DFT results

compound, space group, method, remark, result
tetragonal Cu2BaPCl, No. 107, DFT-PBE, doubtful: the cell is unstable against strain in DFT, elastic constant C11 58.11 GPa; elastic constant C12 36.70 GPa; elastic constant C13 3.86 GPa; elastic constant C33 9.71 GPa; elastic constant C44 -20.18 GPa
LaCrO3, Pm-3m, DFT-PBEsol, not the ground state, net magnetization 0.60 Bohr magnetons per atom